Simulation summary

Bi<sub>2</sub>O<sub>2</sub>(SeO<sub>4</sub>) (Ccce, orthorhombic), (111) surface, O termination above 2 Bi, from the bulk band edges by DFT-r2SCAN -> electron affinity 3.7 eV
BaSb<sub>2</sub>F<sub>8</sub> (C2/m, monoclinic), (11-1) surface, F termination above 2 F, from the bulk band edges by DFT-HSE06 -> electron affinity 2.0 eV
HfS<sub>2</sub> (hafnium disulfide) (Fd-3m, cubic), (111) surface, half a layer of Hf termination above 4 S, from the bulk band edges by DFT-HSE06 -> electron affinity 3.6 eV
layered perovskite K<sub>2</sub>SrTa<sub>2</sub>O<sub>7</sub>, (001) surface, K termination above O, from the bulk band edges by DFT-r2SCAN -> electron affinity 1.6 eV
BaGe<sub>7</sub>P<sub>12</sub> (R-3, rhombohedral), (11-20) surface, half a layer of BaGe termination above P, from the bulk band edges by DFT-r2SCAN -> electron affinity 3.3 eV
bismuth platinate pyrochlore, (111) surface, 3 O termination above O, from the bulk band edges by DFT-HSE06 -> electron affinity 4.7 eV
Ba3TaAs3O (Pnma), (011) surface, ending in BaAs over BaAs and TaO, from the bulk band edges by r2SCAN+rVV10 -> electron affinity 2.3 eV
SrSnGeO<sub>5</sub> (C2/c, monoclinic), (110) surface, O termination above Sr, from the bulk band edges by DFT-HSE06 -> electron affinity 4.1 eV